First-principles data

interstitial C at the Σ5 (310)[001] symmetric tilt grain boundary in bcc Mo, GB coverage of one C atom per 0.31 nm², uniaxial strain along the GB normal at 0 K with no lateral strain, 52-site bicrystal supercell, shortest dimension 5.2 Å, 13 Å between GBs, zero strain at the solute-free bicrystal length, positive in tension | RPBE (remark: not fully relaxed) | axial stress at an applied strain of 15%: 20.4 GPa
Σ9 (221)[1-10] symmetric tilt grain boundary in face-centred cubic Cu with Sb replacing Cu at the boundary, GB coverage of one Sb atom per 0.39 nm², uniaxial strain along the GB normal at 0 K with no lateral strain, 80-site bicrystal supercell, shortest dimension 5.1 Å, 12 Å between GBs, zero strain at the solute-free bicrystal length, positive in tension | RPBE | axial stress at an applied strain of 0%: -3.5 GPa | axial stress at an applied strain of 3%: 1.4 GPa | axial stress at an applied strain of 6%: 4.9 GPa | axial stress at an applied strain of 9%: 7.3 GPa | axial stress at an applied strain of 12%: 9.2 GPa | axial stress at an applied strain of 15%: 10.1 GPa